Compound; Symmetry; Case; Functional; Remark; Calculated Eg [eV]; experiment
Ti2GeO6; C222, #21; -; DFT-HSE06; -; 5.30; -
SnHf2SiO8; Cmm2, #35; using the SnGe2SiO8 cell parameters; DFT-PBEsol; -; 3.60; -
SnO2; I-4; -; HSE06@PBE; -; 3.88; SnO2 (phase not stated): band gap = 3.5 eV (approximate value, undoped n-type)
HfGeSi4N8; I-4, #82; -; GLLB-SC; -; 3.98; -
Au2S (gold(I) sulfide); Pn-3m, #224; at 6 gigapascals; DFT-HSE06; -; 2.60; -
Sc2PbS4; Pnma, #62; +3% axial strain in the [001] direction; DFT-HSE06; -; 2.55; -
Co5Pd; R32, #155; -1% axial strain in the [1-100] direction; DFT-PBEsol; -; 0.00; -
Zn5S3SeTe; Imm2; -; HSE06+D3(BJ); -; 2.12; -
Rb2NaAgTi2O6; C2, #5; shear strain of +4.5% between the [001] and [010] directions; DFT (LDA); -; 2.18; -
HfTiV2O8; Pm; +2.4% biaxial strain in the (010) plane; DFT-r2SCAN; -; 0.55; -
ZnO; P42/mnm; -; HSE06@PBE; -; 2.57; ZnO (adamantine, P63mc): band gap = 3.3 eV (300 K)
HfWTi3C5; R3m, #160; -; DFT-PBEsol; -; 0.00; -
MoTiN2; P-6m2, #187; using the ZrTiN2 cell parameters; DFT-PBEsol; -; 0.00; -
CsKGe2Cl6; P4/mmm, #123; -; HSE06@PBE; -; 1.07; -
Al3PAs2; P3m1, #156; +1.2% (0001) biaxial strain; GW (G0W0@PBE); -; 1.96; -
Sr3ZrHf2O9; P4/mmm, #123; -1.5% (110) biaxial strain; DFT (LDA); -; 3.28; -
MgZnSi4O10; Amm2, #38; using the MgZnGe4O10 cell parameters; DFT-PBE; -; 2.51; -
Ti3SiO8; C2/m, #12; using the Sn3SiO8 cell parameters; DFT-HSE06; -; 2.74; -
BiFe2AlO6; R3, #146; -; DFT-PBE; -; 0.59; -
RbSrLaTeO6; F-43m, #216; at 6 gigapascals; HSE06@PBE; -; 5.37; -
TlO4Cl; F-43m, #216; +2.25% (110) biaxial strain; HSE06@PBE; -; 6.15; -
In3Ga2P3As2; R3m, #160; at 1 gigapascals; BLYP; doubtful: the gap is so narrow that the bands may be crossed or inverted; 0.09; -
In2Ga2SeTe3; Fmm2, #42; shear strain of +5.4% between the [010] and [100] directions; DFT-r2SCAN; doubtful: so small a gap may close between the k-points; 0.07; -
Bi2Sb2Se3Te3; Cm; +2.25% shear strain between [001] and [010]; DFT-HSE06; doubtful: the step to a band edge, which was taken from another method's bands, may not hold here; 0.00; -